Task: estimate the HSE06 on r²SCAN geometries result for a Zn atom (bonded to 5 O; to 4 O without the defect; 2.46 Å from the defect) at interstitial H (charge -1; as a hydroxyl; nearest metals Ga at 2.4 Å, Zn at 2.5 Å, Zn at 2.5 Å, In at 2.6 Å and In at 3.1 Å) in a-InGaZnO₄ at a low density of 5.24 g/cm³ (remark: such values missed their lab check; a learned potential made the glass; metals trap two of the electrons, and in HSE06 such forms are almost never as stable as charge +1; includes a lasting rearrangement of the glass).
Answer: ⁶⁷Zn NQCC (C_Q) 33.8 MHz